Calculated properties

Crystal; Symmetry; System; Theory; Result
Zn₄S₂SeTe; I4̄; -; HSE06; volume 22.8 Å³ per atom
TaNbMn2Fe2; Imm2; 1 + 1 superlattice; LDA; density of states within about 0.4 eV of the Fermi level 1.418 states/eV per atom
ScTaN2; R3m; -; r2SCAN; "density 9.678 g/cm³; mean distance to the nearest neighbour 2.188 Å; lattice constant a 3.047 Å; lattice constant c 16.26 Å; mean distance from Ta to its 6 nearest neighbours 2.215 Å"
Zn₂NiCuGe; P2/m; 1/1 SL; MACE-MPA-0 (machine-learned potential); volume 14.5 Å³ per atom